First-principles data

Within HSE06 (relaxed in HSE06), interstitial O in amorphous InGaZnO4 (cooled at 3 K/ps) (at a site where it rests at charge 0 as a peroxide ion, with O bonded to Ga at 1.89 Å, In at 2.19 Å, and O bonded to Zn at 1.96 Å, In at 2.25 Å, Ga at 2.33 Å) (remark: a learned potential made the glass; not checked against measurements, and a related check on crystals missed; one site in one model) is found to have a (-/0) CTL below the CBM of 0.85 eV, a (2-/-) CTL below the CBM of 1.57 eV, a (2-/0) CTL above the VBM of 1.47 eV, a (-/0) CTL above the VBM of 1.83 eV and a (2-/-) CTL above the VBM of 1.11 eV.
Within r2SCAN+rVV10, a Cl atom (bonded to Sn; 4.5 Å above the adsorbate-free surface's top heavy atom) of intact adsorbed SnCl4 on silanol-terminated SiO2 (α-cristobalite, (101) face) with 4.9 single ≡Si–OH sites per nm² (surface coverage 0.61 nm⁻²) is found to have a length of the Cl–Sn bond of 2.33 angstrom.
Within harmonic transition-state theory on r2SCAN+rVV10//rev-vdW-DF2, the reaction SiH2Cl* → SiH2* + Cl* on Mo(111) (remark: the same calculation in rev-vdW-DF2 missed its lab check on barriers; no saddle was found on the path) is found to have a log10 of the site-normalized backward rate constant in s⁻¹ at unit coverages, 300 °C of 5.2.
The reaction Si-OH + HCl → Si-Cl + H2O of one molecule with one Si-OH bond in a-SiO2 with OH:Si = 1:6 (Si36O75H6 cell) (at one 1.62 Å bond selected for low product energy, attacked Si coordinated by 4 O, leaving O by 1 H and 1 Si, Si–O–H angle 124°) was studied in r2SCAN+rVV10 (remark: not checked against measurements; the glass is a bond-switching model), where its encounter complex energy relative to the infinitely separated molecule and glass equals -0.28 eV.